At the ωB97X-D3(BJ) level, the vapor-phase ligand metathesis of Ta(CH3O)5 with AlCl3 giving Ta(CH3O)4Cl and Al(CH3O)Cl2 shows an entropy change of the reaction at 298 K and 1 bar of 8.4 J/(mol K) and a change in zero-point energy on reaction of 2.2 kJ/mol.
According to r²SCAN ΔSCF on r²SCAN+rVV10 geometries, an N atom (in C2H6N; bonded to 2 C, and to Ge of the surface) of the adsorbed product of the step Hf(NMe2)3* → Hf(NMe2)2* + NMe2* (earlier: Hf(NMe2)4 dissociates at its bond to NMe2) on bare Ge(100), with buckled dimers (p(2×2)) (coverage 0.78 per nm²) (remark: its lab check passed, but had no case like this; the product may have lower forms) has a N 1s BE (vs. E_vac of the adsorbate-free surface, one-point calibration to experiment) of 402.73 eV.
At the ωB97M-V/SMD//B3LYP-D4 level, the aqueous cleavage of the Sc-O bond of Sc(OH)F(H2O)-OSc(OH)2(H2O) (a cluster model of Sc2O3) by OH⁻ (3 further explicit waters, etchant at 1 mol/L, hydrolysis) (remark: this method missed its lab check; the metal has fewer neighbors than in many solids, so may react far more easily than its film; the metal may hold too few waters; ωB97M-V's barriers on metals are below measured ones; forms with a further bridge, which can be much lower, were left out) shows a Gibbs free energy barrier at 25 °C (largest rise from the reactants or any preceding minimum) of 33.5 kJ/mol and a per-bond log10 TST rate (rate in s⁻¹) for 1 M etchant at T = 25 °C of 6.9.
According to r²SCAN ΔSCF, the metal atom (of those within 4 Å) whose 1s level changes most at an O vacancy (charge +2) in non-crystalline In–Ga–Zn oxide with [In]:[Ga]:[Zn] = 3:1:1 (remark: not checked against measurements; a learned potential made the glass; some sites aren't minima in HSE06; some sites include a lasting rearrangement of the glass) has an In 3d ΔBE spread (1σ over the 23 selected sites that are In) of 0.28 eV.
According to r²SCAN+rVV10, the reaction GeCl3* + H* → GeCl2* + HCl(g) (elimination from an adsorbed fragment; the group's Cl leaves with the other site's H, and its Ge atom bonds to that site) at two bonded surface atoms (Ge-GeCl3 and Ge-H) on Si(110) (rest of the surface covered with H) (simulation cell of area 1.25 nm²) (remark: the saddle may be that of another motion) has a surface-normal dipole of the simulation cell at the TS minus that of the surface before reaction (positive outwards) of 0.06 e Å, a Hirshfeld net atomic charge of the reacting hydrogen in the activated complex of 0.03 e and a Hirshfeld net atomic charge of the reacting chlorine in the activated complex of -0.14 e.
According to GGA-PBEsol, substitutional Mn (Si site) at the (101) twin boundary of NiSi in the MnP structure (number of solute atoms per unit GB area = 0.99 nm⁻²) (remark: not checked against measurements; a lower structure may exist) has a most-stable-site segregation energy, bulk NiSi same-site reference, negative when bound of -0.34 eV.
According to r²SCAN-D4//ωB97X-D3(BJ), the gas-phase dissociative ionization e⁻ + Ge(NMe2)4 → Ge(NMe2)3 + NMe2⁺ (rearranged) + 2 e⁻ (remark: not checked against measurements) has a reaction threshold energy from thermochemistry at 0 K of 8.65 eV.
According to r2SCAN meta-GGA, a complex of a substitutional Al impurity at the Y site and a substitutional Ca impurity at the Y site in cubic Y2O3 (space group #206) (charge -1, C1 symmetry, atom: the defect's Al, with 4 O as neighbours) has a highest local vibrational mode (LVM) frequency with only this atom allowed to move of 444 1/cm, a ν̃_E (intermediate-stiffness axis, all other atoms fixed) of 412 1/cm and an Einstein wavenumber along the softest principal axis (all other atoms fixed) of 402 1/cm.
According to ωB97M-V/SMD//B3LYP-D4, the aqueous oxidation of the Ge-H bond of Ge(GeH3)3-H (a cluster model of germanium) by H2O2 with F⁻ (3 extra waters included explicitly, relative to the preassociated etchant at 1 M, single-step oxidation path) (remark: this method missed its lab check; B3LYP-D4 and ωB97M-V disagree, so the saddle may be misplaced; probably too high, as this functional overestimates saddles with a long O-O bond; ωB97M-V's barriers for Ge and SiGe are far above those from measured etch rates) has a gas-phase electronic energy component of the Gibbs free energy of activation at 25 °C of 113.5 kJ/mol, a contribution of implicit solvation to the free energy of activation at 25 °C of 4.4 kJ/mol, a ΔZPE term of the free-energy barrier ΔG‡ at 25 °C of -9.2 kJ/mol, a thermal enthalpy contribution to the Gibbs free energy of activation at 25 °C of 4.7 kJ/mol and an entropy correction (-TΔS) to the Gibbs activation energy at 25 °C of 43.1 kJ/mol.
At the GGA-PBEsol level, monoclinic (P21/c) Hf0.5Zr0.5O2 with Si on 3.12% of the cation sites and uncompensated vacancies on 3.12% of the O sites (stress-free, one quasi-random Zr16Hf15SiO62 cell) (remark: not checked against measurements) shows a ΔE relative to the polar Pca2_1 phase of -34.9 meV per formula unit.
At the DD-RSH-CAM level, the Co interstitial in ordered Mg0.75Cd0.25Te (space group #215) (chemically ordered alloy) (remark: a lower state may be missing; spin-orbit coupling matters here, and is left out; less sure for a partly filled d or f shell; this method missed its lab check) shows a (2+/1+) defect level above the top of the valence band of 2.00 eV and a (2+/1+) defect level below the bottom of the conduction band of 1.35 eV.
According to rev-vdW-DF2, the band of the antisymmetric deformation of CH3 bonded to Al (4 modes per cell) at the reacting site after the step O-SiMe3* + AlMe3 → O-AlMe2* + SiMe4 (earlier: SiMe3(NMe2) binds at O-H and loses NMe2 as HNMe2) on α-cristobalite SiO2(101) slab bearing 4.9 single silanols (≡Si-OH) per square nanometer of surface (simulation cell of 1.6 nm²) (remark: such values missed their lab check in r2SCAN+rVV10; the product may have lower forms) has an intensity-weighted average harmonic wavenumber of 1421 1/cm.